Computed values

Compound & Space group & Method & Remark & Energy per atom referenced to the I-42d structure [meV atom⁻¹] \\
\hline
trigonal silver thioaluminate & P3m1, No. 156 & PET-MAD-S 1.6 (machine-learned potential) & - & 71.15 \\
cubic silicon(IV) selenide & Pa-3, No. 205 & MS1 & doubtful: it includes the strain energy of another functional's geometry & 546.5 \\
CuInS2 & R3m & vdW-DF2 & - & 55.96 \\
tetragonal silver aluminium diselenide & P-4m2, No. 115 & LDA (VWN) & doubtful: it includes the strain energy of another functional's geometry & 33.14 \\
CuInTe2 & Pmn21 & DFT (r2SCAN) & - & 50.58 \\